{"formula": "Se vacancy with added F near the interface of amorphous HfO2 on monolayer WSe2", "case": "distance to interface 1 = 1.6 Å, in 1L-WSe₂", "xc": "r²SCAN+rVV10", "remark": "one site in one model; one charge is only metastable; includes a wider rearrangement of the stack; its depth differs with its charge; the same calculation in HSE06 missed its lab check", "trap level Et(0/-1) measured from EV of the WSe₂ monolayer [eV]": -0.50}